First-principles data

LuCoH6 (space group R-3m), +2.25% biaxial strain in the (0001) plane by HSE → theoretical smallest direct gap 3.432 eV
Al$_{6}$PAs$_{5}$ (space group #115), at 4 GPa by evGW0@r²SCAN → theoretical smallest direct gap 2.007 eV